clean β-Si<sub>3</sub>N<sub>4</sub>(0001) surface, C atom (in C3H8Si; bonded to 3 H and Si; one of 2 alike) of reacted SiMe3Cl (split into C3H8Si (on N and Si), H (on N) and Cl (on Si)), at a coverage of 0.67/nm² by PBEsol ΔSCF on r²SCAN+rVV10 geometries (remark: its lab check passed, but had no case like this; the surface is metastable, as it has a lower form; other products may be lower) → core-level C 1s binding energy (from the vacuum level of the adsorbate-free surface, calibrated to one measured line) 289.48 eV
adsorbed Ru cluster of size n = 3 on Ti(0001), most stable structure located, not reacted with the substrate by RPBE (remark: the same calculation in r2SCAN+rVV10 missed its lab check; the slab's magnetism may be an artefact) → binding energy per atom against isolated adatoms (positive if bound) -0.06 eV, energy to detach one atom as an isolated adatom -0.05 eV, energy per atom relative to the bulk metal -0.33 eV, binding energy per atom against free atoms (positive if bound) 6.31 eV
initially clean MgO(100) with 2.8 adsorbed HBr molecules per nm², reaction HBr(g) → HBr(surface, split or whole), 1.41 nm² slab cell by HSE06//r²SCAN+rVV10 (remark: not checked against measurements; a rebuilt layer, which a real surface needn't reach) → mean reaction energy (from zero up to this coverage) -1.25 eV, mean reaction energy (from 0.7 per nm² up to this coverage) -1.23 eV
polar orthorhombic (Pca21) Hf0.5Zr0.5O2 with Al on 3.12% of the cation sites and F on 1.56% of the anion sites, stress-free, one quasi-random Zr16Hf15AlO63F cell, uniform polarization reversal with oxygen crossing the cation planes, through Pbcm by r²SCAN (remark: not checked against measurements) → switching barrier 155.3 meV per formula unit, energy of the reversed state relative to the start, with the dopants left in place 1.1 meV per formula unit, spontaneous polarization (half the charge switched along c) 70.8 μC/cm²
gaseous Ti(OMe)2, name: dimethoxotitanium by ωB97M-V//ωB97X-D3(BJ) (remark: the singlet is spin-contaminated, so the true gap is probably about twice this) → electronic energy of the singlet relative to the triplet 0.29 eV
hydrogen adatom on the (0001) face of ruthenium with a pre-existing adlayer of 2.5 2,4-pentanedionate ligands per nm², 1.59 nm² cell, acac: acetylacetonate by rev-vdW-DF2 (remark: this method missed its lab check on clean surfaces) → formation energy (against H2(g)) -0.63 eV
Pt<sub>3</sub>LiB [P-62m], r2SCAN-optimized geometry by r²SCAN+SOC → product ρλ of resistivity and mean free path (constant mean free path, along a) 30.9 ×10⁻¹⁶ Ω m², product ρλ of resistivity and mean free path (constant mean free path, along c) 6.55 ×10⁻¹⁶ Ω m², product ρλ of resistivity and mean free path (constant mean free path, from the conductivity's mean over directions) 13.8 ×10⁻¹⁶ Ω m²
baddeleyite-type hafnia, Co in an interstitial position, overall spin moment 2 μB when the defect charge is +1, 1 μB when it is 0, metastable arrangement when it is 0 by r²SCAN (remark: such barriers missed their lab check, and real ones can be far lower) → classical capture barrier from the configuration-coordinate curves (electron capture at charge +1) 0.00 eV, Marcus capture barrier (electron capture at charge +1) 0.00 eV